| compound | symmetry | system | theory | remark | E<sub>vac</sub> − E<sub>VBM</sub> [eV] |
|---|---|---|---|---|---|
| AuLaBaTe<sub>2</sub>S(011) slab | Cmcm | Au-terminated, with Te beneath, from the bulk band edges | r2SCAN+rVV10 | - | 5.2 |
| MoV<sub>2</sub>O<sub>8</sub>(201) slab | C2/m | terminated by half a plane of MoO, with O beneath, from the bulk band edges | hybrid DFT (HSE06) | - | 7.5 |
| B<sub>2</sub>AsP(001) slab | P-4m2 | terminated by half a plane of As, with B beneath, from the bulk band edges | hybrid DFT (HSE06) | - | 5.7 |
| AlGaInSb<sub>3</sub>(001) slab | Imm2 | Sb-terminated, with Ga, Sb and Al beneath, from the bulk band edges | r2SCAN+rVV10 | - | 5.3 |
| InAlSb2 | R3m | (11-20) surface, ending in InAlSb2 over InAlSb2, from the bulk band edges | hybrid DFT (HSE06) | - | 4.9 |
| C<sub>10</sub>H<sub>8</sub>CoN<sub>2</sub>S<sub>2</sub>(110) slab | C2/c | H-terminated, with H, C, C, H, CoN, N, CH, C, S and C<sub>2</sub>S beneath, from the bulk band edges | hybrid DFT (HSE06) | - | 5.5 |
| Sb2S3 | C2/m | (001) surface, ending in S over Sb, from the bulk band edges | r2SCAN+rVV10 | - | 5.9 |
| CdCl2-type NiO<sub>2</sub>(0001) slab | - | O-terminated, with Ni beneath, from the bulk band edges | r2SCAN+U+rVV10 | - | 8.8 |
| half-Heusler TiIrSb | F-43m | (110) surface, ending in TiIrSb over TiIrSb, from the bulk band edges | hybrid DFT (HSE06) | - | 4.7 |
| SbSe<sub>2</sub>(010) slab | C2/m | SbSe<sub>2</sub>-terminated, with SbSe<sub>2</sub> beneath, from the bulk band edges | hybrid DFT (HSE06) | - | 5.3 |
| AlNaI<sub>4</sub>(011) slab | Pnma | I-terminated, with I and I beneath, from the bulk band edges | hybrid DFT (HSE06) | - | 6.9 |
| argutite (GeO<sub>2</sub>) | - | (100) surface plane, O-terminated, with Ge beneath, from the bulk band edges | hybrid DFT (HSE06) | - | 9.6 |
| Mg2CdSeS2 | Cmc21 | (110) surface, ending in MgS over CdSe, from the bulk band edges | hybrid DFT (HSE06) | - | 7.1 |
| beta-KBH<sub>4</sub>(001) slab | - | terminated by 2 H, with KB beneath, from the bulk band edges | hybrid DFT (HSE06) | - | 7.6 |
| Ba<sub>3</sub>BO<sub>3</sub>P(0001) slab | P6<sub>3</sub>/mmc | terminated by half a plane of P, with Ba beneath, from the bulk band edges | DFT (r2SCAN) | - | 4.3 |
| AlIn<sub>3</sub>Sb<sub>4</sub>(110) slab | I-42m | InAlSb<sub>2</sub>-terminated, with Sb beneath, from the bulk band edges | hybrid DFT (HSE06) | - | 5.0 |
| CoCu<sub>2</sub>Sr<sub>2</sub>O<sub>2</sub>S<sub>2</sub>(001) slab | I4/mmm | terminated by half a plane of Cu, with S beneath, from the bulk band edges | DFT (r2SCAN) | - | 5.1 |
| YLaSe<sub>3</sub>(100) slab | Pnma | Se-terminated, with Se and La beneath, from the bulk band edges | r2SCAN+rVV10 | - | 6.1 |
| CrLa<sub>2</sub>N<sub>4</sub>(101) slab | Pnma | terminated by 2 N, with La beneath, from the bulk band edges | hybrid DFT (HSE06) | - | 4.4 |
| C<sub>7</sub>H<sub>9</sub>BrCuN(110) slab | C2/c | terminated by half a plane of H, with H (out of CH), CH (out of C<sub>2</sub>H), H, H, half a plane of C, C, C (out of C<sub>2</sub>H), C (out of CH), 3 H, C, half a plane of H and C beneath, from the bulk band edges | hybrid DFT (HSE06) | - | 4.2 |
| Rb<sub>2</sub>O<sub>2</sub>(101) slab | Immm | Rb-terminated, with 2 O beneath, from the bulk band edges | DFT (r2SCAN) | The ionisation energy lies outside the usual range, so it may be wrong | 1.8 |
| ZrCu<sub>2</sub>Te<sub>2</sub>S(40-1) slab | C2/m | Te-terminated, with half a plane of Cu and Te beneath, from the bulk band edges | DFT (r2SCAN) | - | 4.5 |
| GaInNiF<sub>6</sub>(11-20) slab | P312 | F-terminated, with F beneath, from the bulk band edges | r2SCAN+U | - | 6.4 |
| ErCsSiS<sub>4</sub>(011) slab | P2<sub>1</sub>2<sub>1</sub>2<sub>1</sub> | terminated by S (out of 3 S), with half a plane of Er, S, Si, 2 S (out of 3 S) and Cs beneath, from the bulk band edges | hybrid DFT (HSE06) | 4f levels left out | 6.4 |
| NH<sub>4</sub>BePO<sub>4</sub>(110) slab | Pna2<sub>1</sub> | terminated by half a plane of O, with 2 H beneath, from the bulk band edges | hybrid DFT (HSE06) | - | 7.5 |
| Mn<sub>2</sub>CaSrO<sub>6</sub>(010) slab | Pmc2<sub>1</sub> | terminated by 2 O, with O beneath, from the bulk band edges | hybrid DFT (HSE06) | - | 7.0 |
| Pr<sub>2</sub>SiO<sub>4</sub>CN<sub>2</sub>(010) slab | P-1 | N-terminated, with O beneath, from the bulk band edges | DFT (r2SCAN) | 4f levels left out | 6.0 |
| MgHg3Se4 | P-43m | (110) surface, ending in Hg2Se2 over MgHgSe2, from the bulk band edges | r2SCAN+rVV10 | - | 5.9 |
| CrCaF<sub>5</sub>(11-2) slab | C2/c | F-terminated, with F, F and Ca<sub>2</sub>Cr<sub>2</sub>F<sub>4</sub> beneath, from the bulk band edges | r2SCAN+U | - | 7.4 |
| Mg<sub>2</sub>SmH<sub>7</sub>(100) slab | P4<sub>1</sub>2<sub>1</sub>2 | terminated by H (out of MgH<sub>2</sub>), with MgH (out of MgH<sub>2</sub>), 2 H, H, H, Sm<sub>2</sub>Mg<sub>2</sub>H<sub>2</sub>, H, H, 2 H, MgH<sub>2</sub>, MgH<sub>2</sub> and 2 H beneath, from the bulk band edges | DFT (r2SCAN) | 4f levels left out | 5.5 |
| wolframite-type ScNbO4 | P2/c | (011) surface, ending in O over Sc, from the bulk band edges | DFT (r2SCAN) | - | 6.3 |
| V<sub>9</sub>Sc<sub>7</sub>O<sub>24</sub>(10-1) slab | P1 | O-terminated, with VO beneath, from the bulk band edges | r2SCAN+U | - | 4.1 |